Computed values

Task: estimate the DFT (LDA) result for CoPtPdSi3 [P4mm] (at 5 gigapascals).
Answer: DOS within ~0.2 eV of EF 0.495 states/eV per atom

Q: What does DFT-PBEsol give for Y3Pd2Cd [P4/mmm]?
A: The DOS within ~0.2 eV of EF is 0.666 states/eV per atom.

Task: estimate the DFT (r2SCAN) result for Ti2TaSn [P42/mmc] (-2% (001) biaxial strain).
Answer: DOS within ~0.2 eV of EF 1.526 states/eV per atom, energy difference ΔE with respect to the unstrained lattice 13.19 meV per atom and average in-plane stress (σxx + σyy)/2 (tensile > 0) -6.039 GPa

Task: estimate the r2SCAN+rVV10 result for Ta2MoS4Te2 [P3m1].
Answer: DOS within ~0.2 eV of EF 0.700 states/eV per atom

Task: estimate the hybrid DFT (HSE06) result for V5Cu [P4/mmm] (on the lattice of Nb5Cu).
Answer: DOS within ~0.2 eV of EF 1.005 states/eV per atom

Q: What does rev-vdW-DF2 give for Ti2Br3ClI2 [Pm] (+4.5% shear strain between [001] and [010])?
A: The DOS within ~0.2 eV of EF is 0.750 states/eV per atom, the energy difference ΔE with respect to the unstrained lattice is 1.260 meV per atom and the σ_shear is 0.311 GPa.

Q: What does revTPSS give for AuCuIn2Bi4 [P3m1] (remark: doubtful)?
A: The DOS within ~0.2 eV of EF is 0.482 states/eV per atom.

Q: What does optB88-vdW give for Nb2AlN [P63/mmc]?
A: The DOS within ~0.2 eV of EF is 0.285 states/eV per atom.